DFT results

ZnAsP [R3m, No. 160] by SCAN+rVV10 (remark: doubtful: it includes the strain energy of another functional's geometry) => formation energy 0.22 eV/atom